Relaxed structures from a DFT study of a Si dangling bond (backed by three C) near the interface of nitrided SiO2 on the polar faces of 4H-SiC

They can include metastable forms and reference structures, such as a clean host or a free molecule. Learned potentials proposed many of the starting structures, and made any amorphous part.

A reaction's end (C83H3N13O62Si122), relaxed in HSE06:
283
Lattice="11.0972 0 0 -0.4268 11.089 0 -0.4669 -0.38 26.8402" pbc="T T T"
C 7.992 0.701 0.562
C 2.034 2.061 0.731
C 3.29 7.292 0.706
C 0.206 7.944 0.694
C 10.132 2.939 0.821
C 6.338 6.517 0.766
C 1.217 5.059 0.885
N 8.376 8.786 0.912
N 5.408 9.566 0.893
N 10.548 10.97 0.921
N 5.01 1.377 0.95
N 7.098 3.608 0.996
N 4.197 4.284 0.997
N 9.249 5.823 1.031
N 2.454 10.249 0.965
Si 9.733 1.133 1.329
Si 5.028 7.854 1.306
Si 1.994 8.55 1.349
Si 10.048 9.287 1.316
Si 7.106 10.007 1.278
Si 1.581 0.324 1.379
Si 6.685 1.902 1.372
Si 3.764 2.588 1.386
Si 0.769 3.332 1.444
Si 2.949 5.517 1.445
Si 8.048 7.076 1.423
Si 4.142 10.758 1.387
Si 8.777 4.136 1.454
Si 5.845 4.778 1.457
Si -0.159 6.249 1.485
C 9.686 1.133 3.229
C 4.995 7.773 3.217
C 1.994 8.496 3.244
C 10.129 9.238 3.225
C 7.131 10.029 3.203
C 1.582 0.379 3.266
C 6.713 1.856 3.26
C 3.716 2.591 3.277
C 0.75 3.333 3.309
C 8.834 4.088 3.317
C 5.859 4.829 3.32
C 2.885 5.565 3.311
C -0.118 6.288 3.334
C 7.98 7.057 3.295
C 4.145 10.733 3.27
Si 6.279 0.14 3.894
Si 3.29 0.869 3.907
Si 0.303 1.604 3.897
Si 8.41 2.352 3.904
Si 5.43 3.09 3.913
Si 2.457 3.829 3.926
Si 10.55 4.56 3.935
Si 7.559 5.329 3.936
Si 4.586 6.064 3.921
Si 1.593 6.787 3.921
Si 9.691 7.538 3.918
Si 6.7 8.299 3.875
Si 3.712 9.005 3.879
Si 0.725 9.738 3.886
Si 8.84 10.486 3.859
C 6.279 0.138 5.793
C 3.294 0.872 5.799
C 0.303 1.606 5.786
C 8.415 2.35 5.793
C 5.436 3.094 5.8
C 2.451 3.834 5.806
C 10.551 4.568 5.811
C 7.559 5.326 5.813
C 4.583 6.064 5.805
C 1.59 6.79 5.807
C 9.689 7.537 5.801
C 6.696 8.283 5.781
C 3.714 9.003 5.785
C 0.73 9.735 5.781
C 8.838 10.479 5.762
Si 1.585 0.369 6.403
Si 9.692 1.109 6.398
Si 6.71 1.86 6.424
Si 3.732 2.6 6.417
Si 0.739 3.334 6.412
Si 8.835 4.084 6.411
Si 5.855 4.825 6.43
Si 2.879 5.563 6.421
Si -0.127 6.304 6.413
Si 7.98 7.051 6.425
Si 4.997 7.785 6.428
Si 2.01 8.513 6.428
Si 10.12 9.258 6.415
Si 7.131 9.999 6.414
Si 4.145 10.728 6.422
C 1.589 0.364 8.281
C 9.692 1.104 8.275
C 6.709 1.863 8.311
C 3.738 2.604 8.294
C 0.739 3.336 8.29
C 8.828 4.091 8.28
C 5.851 4.824 8.318
C 2.881 5.563 8.297
C -0.132 6.309 8.286
C 7.983 7.047 8.316
C 4.996 7.778 8.321
C 2.009 8.511 8.324
C 10.122 9.262 8.306
C 7.129 9.995 8.307
C 4.145 10.725 8.319
Si -0.113 -0.103 8.933
Si 7.989 0.629 8.938
Si 5.001 1.366 8.942
Si 2.039 2.079 8.885
Si 10.093 2.84 8.861
Si 7.133 3.593 8.939
Si 1.165 5.096 8.883
Si 9.268 5.806 8.933
Si 0.293 8.022 8.947
Si 8.415 8.774 8.941
Si 4.148 4.328 8.95
Si 6.277 6.549 8.955
Si 3.29 7.279 8.961
Si 5.427 9.494 8.959
Si 2.434 10.236 8.956
C 2.05 2.069 10.744
C 10.084 2.841 10.706
C 1.165 5.106 10.74
C -0.103 -0.091 10.836
C 7.991 0.632 10.831
C 4.995 1.365 10.835
C 7.138 3.598 10.832
C 9.27 5.806 10.83
C 8.423 8.785 10.83
C 4.149 4.33 10.857
C 6.283 6.549 10.854
C 3.282 7.27 10.867
C 0.278 8.017 10.851
C 5.425 9.482 10.865
C 2.427 10.229 10.866
Si 0.732 3.334 11.133
Si 9.711 1.152 11.424
Si 6.704 1.871 11.44
Si 8.865 4.071 11.433
Si 1.595 0.398 11.5
Si 3.708 2.601 11.46
Si 5.867 4.824 11.482
Si 2.839 5.536 11.481
Si -0.12 6.274 11.474
Si 7.997 7.066 11.453
Si 4.996 7.751 11.507
Si 1.978 8.495 11.477
Si 10.123 9.287 11.467
Si 7.137 9.992 11.477
Si 4.147 10.725 11.464
C 0.727 3.322 12.855
C 9.742 1.201 13.32
C 6.685 1.879 13.309
C 8.896 4.062 13.349
C 8.05 7.078 13.302
C 3.691 2.613 13.369
C 5.901 4.839 13.397
C 2.785 5.466 13.413
C -0.11 6.239 13.426
C 4.761 7.647 13.394
C 1.916 8.489 13.36
C 10.117 9.326 13.375
C 7.165 10.031 13.351
C 4.145 10.701 13.353
C 1.598 0.422 13.489
Si 0.362 1.844 13.882
Si 8.406 2.37 13.917
Si 2.195 3.719 13.873
Si -0.377 4.376 13.884
Si 7.667 5.359 13.921
Si 9.734 7.569 13.925
Si 3.6 8.995 13.914
Si 8.84 10.607 13.927
Si 6.276 0.145 13.953
Si 3.346 0.889 14.003
Si 5.43 3.125 13.989
Si 4.48 5.894 14.045
Si 1.564 6.726 14.074
Si 0.704 9.756 14.06
H 5.528 7.899 14.19
Si 7.139 8.396 14.394
C 0.728 3.297 15.171
O 7.959 5.455 15.535
O 3.455 8.963 15.539
O 3.656 0.969 15.624
O 8.397 2.205 15.555
N 9.506 7.79 15.642
O 8.596 10.774 15.571
N 6.32 0.414 15.691
O 4.497 5.641 15.686
N 5.384 3.101 15.751
N 0.724 9.441 15.807
N 1.623 6.805 15.851
Si 7.941 0.769 16.185
Si 5.071 1.464 16.289
H 0.712 3.268 16.258
Si 2.112 8.448 16.282
Si 8.986 6.331 16.418
Si 5.009 4.489 16.73
O 10.359 5.461 16.679
Si -0.625 8.793 16.688
Si 0.606 6.268 17.168
O 6.119 5.198 17.685
O 8.229 6.787 17.739
O 0.021 7.694 17.704
O 7.934 0.877 17.764
O 3.935 3.923 17.846
O 2.573 8.434 17.807
O 9.771 9.7 17.826
O 4.911 1.512 17.904
Si 6.879 6.361 18.505
O 1.147 5.667 18.597
O 5.964 7.681 18.694
O 0.272 0.663 18.827
Si 4.001 2.574 18.752
O 2.515 1.982 18.947
Si 10.009 10.479 19.218
Si 7.622 0.382 19.259
Si 2.46 8.859 19.344
O 6.026 10.345 19.3
O 2.06 10.423 19.369
Si 1.716 0.744 19.562
Si 5.532 8.848 19.729
O 8.994 -0.258 19.777
O 7.444 5.807 19.908
Si 0.678 6.38 20.02
O 3.941 8.782 19.967
O 7.412 1.723 20.129
O 10.14 6.209 20.116
O 1.424 7.841 20.075
O 4.611 2.771 20.226
O -0.379 9.831 20.563
Si 8.801 5.509 20.737
O 8.92 3.881 20.842
O 6.207 8.476 21.139
O 1.418 0.88 21.161
Si 7.913 2.703 21.327
O 1.187 5.673 21.391
Si 5.126 2.605 21.744
Si 0.208 10.698 21.828
O 6.542 3.382 21.88
O 5.447 1.073 22.178
O 8.56 6.106 22.209
O 7.617 10.416 22.163
O 8.636 1.838 22.492
Si 6.614 9.208 22.501
O 10.527 0.075 22.771
O 3.994 3.116 22.758
O 1.26 9.937 22.798
Si 8.97 0.336 23.003
Si 1.292 5.779 22.995
O 5.338 9.816 23.273
O 7.345 8.146 23.424
O 1.842 4.367 23.519
Si 7.732 6.595 23.485
O 2.336 6.917 23.459
Si 5.293 0.238 23.554
O 6.4 5.7 23.686
O -0.092 6.108 23.75
O 3.733 0.215 23.885
Si 3.188 3.664 24.034
Si 2.036 10.367 24.161
O 8.621 0.021 24.569
O 4.581 7.319 24.683
O 6.146 0.869 24.799
O 4.194 4.687 24.777
Si 5.291 5.867 24.837
O 8.645 6.533 24.797
Si 2.987 7.526 24.797
O 2.553 9.056 24.925
O 1.516 0.145 25.133
O 2.645 2.548 25.071
Si 10.127 6.048 25.108
O -0.046 2.171 25.233
O 8.28 2.364 25.37
Si 7.609 0.865 25.526
O 9.977 4.472 25.49
Si 1.431 1.662 25.694
Si 9.739 2.913 25.845
O 2.544 6.721 26.142
O -0.299 7.14 26.141
O 6.102 5.878 26.225
H 0.79 4.685 26.636
